| Formula | Case | Theory | Remark | Φn(top interface) − Φn(stoichiometric top interface) [eV] |
|---|---|---|---|---|
| a shorted capacitor of polar (Pca21) Hf0.5Zr0.5O2 (001) between Mo(110) electrodes | 8 cation planes thick, ordered alloy, bcc Mo strained to fit the film, abrupt single-domain model, polarization counted from cubic fluorite, with Nb in place of all the outermost cations and 1/2 O added for each outermost cation at its top interface, polarized toward the top interface | TASK on r²SCAN+rVV10 geometries | not checked against measurements | 0.29 |